| compound | space group | system | theory | remark | result |
|---|---|---|---|---|---|
| fluorine substituting for oxygen in amorphous indium gallium zinc oxide (In:Ga:Zn = 1:3:6) | - | at an O site originally bonded to Ga at 1.83 Å, Zn at 1.94 Å, Zn at 1.94 Å, Zn at 2.40 Å | DD-PBE0 | a learned potential made the glass; not checked against measurements; one site in one model; one of its charges may have a lower form | (+1/-1) charge transition level below the CBM -0.22 eV |
| bare GaP(110) | - | etch step PF3(g) → F (on 1 Ga) + PF2 (on 1 P) (PF3 breaking its P-F bond), 1.25 nm² cell | RPBE//r2SCAN+rVV10 | not checked against measurements | initial-state adsorption energy E_ads (negative values indicate binding) 0.14 eV; energy of the product relative to the separated reactants 0.32 eV |
| freestanding (112)-oriented tetragonal HfO₂ (P42/nmc) thin film with a thickness of 8 cation layers | - | indexed on a 3.6 × 3.6 × 5.2 Å cell, with 2 H2O taken up on each face per 36 Å² cell | LDA on r2SCAN+rVV10 geometries | the same calculation in r2SCAN+rVV10 missed its lab check; it may have no barrier to the lower form; only metastable | surface formation energy (mean of both faces, relative to the crystal and free H2O at 0 K) 0.05 J/m2 |
| α-cristobalite SiO2(101) with 4.9 single silanols per nm² | - | reaction O-AlEt2* + H2O2 → O-AlEt(OOH)* + C2H6 (co-reactant's ligand exchange; following O-H* + AlEt3 → O-AlEt2* + C2H6; the grafted Al is bonded to one O and one OH of the surface), 1.63 nm² cell | r2SCAN+rVV10 | - | lower bound on the magnitude of the TS imaginary frequency 1152 cm-1 |
| Si(100)-2×1 surface with one OH and one H per dimer and all OH groups aligned on one side of the row | - | reaction O-H* + Si2Cl6 → O-Si(SiCl3)Cl2* + HCl (first ligand exchange; SiCl3 = trichlorosilyl), 1.18 nm² cell | transition-state theory on rev-vdW-DF2//r2SCAN+rVV10 | r2SCAN+rVV10 missed its lab check on barriers; a higher saddle may lie on the way; a lower path may exist | log10 of the barrier-crossing rate in s⁻¹ per vacant site from the gas phase at 100 °C and 1 Torr 0.6; log10 of the barrier-crossing rate in s⁻¹ per vacant site from the gas phase at 200 °C and 1 Torr 0.3; log10 of the barrier-crossing rate in s⁻¹ per vacant site from the gas phase at 300 °C and 1 Torr 0.1; log10 of the barrier-crossing rate in s⁻¹ per vacant site from the gas phase at 400 °C and 1 Torr 0.0; log10(kf/s⁻¹) at 100 °C starting from the adsorbed pre-reaction complex 6.2; log10(kf/s⁻¹) at 200 °C starting from the adsorbed pre-reaction complex 7.4 |
| gas-phase protolysis SiH3N(CH3)2 + HN(CH3)2 → SiH2(N(CH3)2)2 + H2 | - | - | ωB97X-D3(BJ) | - | Si-N distance (new bond, first product) 1.71 angstrom; MBO of the newly formed Si–N bond in product 1 1.12; Si Hirshfeld charge (first product) 0.38 e; H–H bond distance (new bond, second product) 0.76 angstrom; order of the new H–H bond in the second reaction product from Mayer analysis 1.00 |
| thermally activated ALD of molybdenum on Mo(111) with [MoH2(η5-C5H5)2] in the first half-cycle and N₂H₄ in the second | - | doses: 10 Pa for 2 s then 100 Pa for 10 s, with 5 s purges | a mean-field microkinetic model on RPBE//rev-vdW-DF2 (worse than guessing on published processes) | this model missed its lab check; the precursor already loosens a ligand as it lands; the model has no sink for the precursor's carbon, so any that stays limits growth; saturation is unsure, as dense layers rebuild the surface; no growth of Mo, with solid Mo2C favoured; that may be false, as this functional puts deposition too far uphill | net Mo GPC at 300 °C 0.00 atoms/nm²; net Mo GPC at 400 °C 0.00 atoms/nm² |
| amorphous In-Ga-O with In:Ga = 3:1 | - | O atom (neighbours In at 2.14 Å (which has 4 O), In at 2.21 Å (6 O), In at 2.27 Å (5 O), In at 2.27 Å (6 O); 2.16 Å from the defect) at an O vacancy (charge +2; the missing O was bonded to 3 In and 1 Ga; nearest metals In at 2.1 Å, In at 2.2 Å, In at 2.6 Å, Ga at 2.6 Å and In at 3.6 Å), 1 eV broadening, energy scale calibrated to ZnO's measured peak | r2SCAN with a full core hole | such values missed their lab check; a learned potential made the glass | E_onset (O K-edge, σ = 0.25 Mb) 531.89 eV; center of mass of the O K-edge XAS spectrum between 528 and 548 eV 537.79 eV; position of the 1st of 2 absorption peaks at the O K edge 533.6 eV; O K-edge photoabsorption peak location (no. 2 of 2) 537.0 eV |
| amorphous In-Zn-O with In:Zn = 1:5 | - | Zn atom (neighbours O at 1.95, 1.98 and 2.05 Å; H at 1.57 Å; nearest metal Zn at 2.63 Å; 1.57 Å from the defect) at an O vacancy with one H 2.2 Å away (charge -1; as H on metal; the missing O was bonded to 4 Zn; the metals nearest to the vacant site are Zn at 1.6 Å, Zn at 1.6 Å, Zn at 1.9 Å, Zn at 2.3 Å and Zn at 3.4 Å) | LAK ΔSCF on r2SCAN geometries | not checked against measurements; a learned potential made the glass; it may ionize in a larger cell; metals trap two of the electrons, and in HSE06 such forms are almost never as stable as charge +1; without the cell's charged background, about 0.2 eV higher per unit of positive charge | core-electron binding energy shift ΔCEBE of Zn 2p from the Zn mean in the defect-free film -0.03 eV |
| slab model of the monoclinic ZrO₂ (001) surface (P21/c, free-standing, 6 cation layers) | - | 2×1 cell, bare, doped with 1 Ti for Zr per 54 Å² cell, dopants in the outermost cation layer | r2SCAN+rVV10 | this method missed its lab check | titanium segregation energy E_seg (zero at mid-film, negative = more stable) -0.855 eV per Ti |
| Si (Fd-3m) with Zn on 1.56% of the Si sites (7.7×10²⁰ cm⁻³) | - | periodic array of neutral dopants, at the undoped r2SCAN lattice, no spin-orbit coupling | TASK on r2SCAN geometries | not checked against measurements | computed host Eg without dopants 1.024 eV |
| bare (101) surface of anatase TiO₂ | - | surface Ti atom (bonded to 5 O, and to Cl of the adsorbate; 0.6 Å below the adsorbate-free surface's top heavy atom) beside reacted SiHCl3 (split into Cl2HSi (on O and Ti) and Cl (on Ti)), coverage 0.86 per nm² | r2SCAN+rVV10 | other products may be lower | minimum Ti–O bond length 1.89 angstrom; longest Ti–O bond 2.17 angstrom; d(Ti–Cl_ads) 2.28 angstrom |
| 4H-SiC | P6₃mc, No. 186 | complex of a missing C atom and Si-site Mg, 4H polytype, charge 0, on the C site with 4 Si at 1.88 to 1.90 Å and the Si site with 4 C at 1.88 to 1.89 Å, atom: C with 3 Si at 1.81 to 1.83 Å and 1 Mg at 2.08 Å, 2.1 Å from the defect | r2SCAN ΔSCF | such values missed their lab check | C 1s XPS chemical shift vs. the equivalent site in the defect-free crystal -1.24 eV; C 1s binding energy minus its site-averaged value in the defect-free lattice -1.26 eV; C 1s initial-state CLS vs. the equivalent site in defect-free bulk -1.17 eV; final-state term of the C 1s CLS (referenced to the equivalent site in the defect-free bulk) -0.07 eV |
| Mo substituting for Ru at the RuAl(110)/Si-terminated 3C-SiC(111) coincidence interface | - | one solute atom per 1.64 nm², matched at 13:20 surface cells, rotated by 16.1°, SiC strained by 0.8% and -1.3% | RPBE | not checked against measurements; an idealized interface, with no sites tried inside the SiC | impurity segregation energy at the most favourable site with respect to a substitutional lattice site in bulk RuAl (negative = exothermic) -0.55 eV |
| interstitial Cu at the Σ3 (112)[1-10] symmetric tilt grain boundary in rock-salt TiN | - | one solute atom per 0.88 nm² | PBEsol | not checked against measurements | solute-induced change in the work of separation per solute atom in the Rice-Wang model, lowest-energy site on either fracture surface (negative = embrittling) -0.85 eV |
| Hf | P6₃/mmc, No. 194 | Si at an interstitial site | RPBE on r2SCAN geometries | not checked against measurements | heat of solution of Si from bulk silicon 0.72 eV |
| ordered PbZr₀.₅Ti₀.₅O₃ | R3m, No. 160 | Ti-site Al | HSE06 | - | Al off-site displacement, q = +1 0.15 angstrom |
| surface step Ir(cyclo[CCH₂CH₂CHCHCH₂CH₂CH])(C5H4Et)* → Ir(C5H4Et)* + cyclo[CCH₂CH₂CHCHCH₂CH₂CH]* on Ir(100) | - | - | harmonic transition-state theory on rev-vdW-DF2 | this method missed its lab check on barriers; an adsorbate's ring lies on the surface, and has nearly left its metal; the saddle has no imaginary mode on a rigid slab; the barrier may be too low, as DFT didn't follow the whole path | log10 of the rate constant of the forward reaction in s⁻¹ at 200 °C 2.0; log10 of the rate constant of the forward reaction in s⁻¹ at 300 °C 3.8; log10 of the rate constant of the forward reaction in s⁻¹ at 400 °C 5.2 |
| amorphous In-Ga-Zn oxide (In:Ga:Zn = 1:3:2) | - | Zn atom (with a share of the trapped electrons; neighbours O at 1.98, 2.02 and 2.10 Å; nearest metal Ga at 2.47 Å; 1.61 Å from the defect) at an O vacancy with one H 3.9 Å away (charge -1; as H on metal; the missing O was bonded to 1 Ga and 3 Zn; the metals nearest to the vacant site are Ga at 1.6 Å, Zn at 1.6 Å, Ga at 2.0 Å, Ga at 3.2 Å and Ga at 3.3 Å) | LAK on r2SCAN geometries | such values missed their lab check; a learned potential made the glass; it may ionize in a larger cell; metals trap two of the electrons, and in HSE06 such forms are almost never as stable as charge +1 | C_Q (e²qQ/h) of ⁶⁷Zn 26.0 MHz; asymmetry ηQ of the quadrupole coupling tensor 0.23 |
| bare NiSi(010), in the setting Pnma, whose b is the shortest axis | - | surface Si atom (bonded to 4 Ni and Si, and to Cl of the adsorbate; level with the adsorbate-free surface's top heavy atom) beside intact adsorbed GaCl3, coverage 0.89 per nm² | r2SCAN+rVV10 | the thin slab distorts; the surface is metastable, as it has a lower form; partly dissociated, with a bond stretched by over 18%; at best metastable, as a reacted form is lower | minimum Si–Ni bond length 2.28 angstrom; longest Si–Ni bond 2.43 angstrom; bond distance R(Si–Si) 2.45 angstrom; d(Si–Cl_ads) 2.21 angstrom |
| MgCl₂ layer stacked antiparallel on GaS and sliding from the AbbA BaC to the AbbA CbA configuration | - | sites lettered from the bottom, anions in capitals, strained to a common lattice | r2SCAN+rVV10 | not checked against measurements | interlayer sliding barrier out of the AbbA BaC stacking 11.31 meV per unit cell; sliding barrier per area (out of AbbA BaC stacking) 1.014 meV/Å²; sliding barrier out of AbbA CbA stacking 9.80 meV per unit cell |
| O interstitial in amorphous In-Ga-Zn-O (In:Ga:Zn = 3:2:1) | - | at a site where it rests at charge 0 as a peroxide ion, with O bonded to Ga at 1.88 Å, In at 2.26 Å, and O bonded to In at 2.10 Å, In at 2.24 Å | HSE06 | a learned potential made the glass; not checked against measurements, and a related check on crystals missed; one site in one model | (0/-2) charge transition level above the VBM 1.55 eV |
| one adsorbed tin atom at a step with a triangular microfacet (B type) on the (0001) surface of zinc | - | - | r2SCAN+rVV10 | this method missed its lab check on metal adatoms | adatom adsorption energy at the lower step edge, referenced to the isolated atom (negative if bound) -3.487 eV |
| the gas-phase protolysis Ta(CH3O)4(OH) + H2O → Ta(CH3O)3(OH)2 + CH3OH | - | - | ωB97X-D3(BJ) | - | entropy of reaction at 298 K and 1 bar 21.2 J/(mol K); ΣZPE(products) − ΣZPE(reactants) 4.1 kJ/mol |